Calculated properties

Rb₄K₂Kr₃Te₃ in I4/mmm, tetragonal by r2SCAN → mean atomic volume 40.3 A^3/atom
ScZr₂P₃ in P-3m1, trigonal by r2SCAN → mean atomic volume 18.6 A^3/atom
WMo₂Rh₆Zn in P2₁/m, monoclinic by PBE → mean atomic volume 14.4 A^3/atom
MgSn2F6 in P-1 by r2SCAN → mean atomic volume 20.1 A^3/atom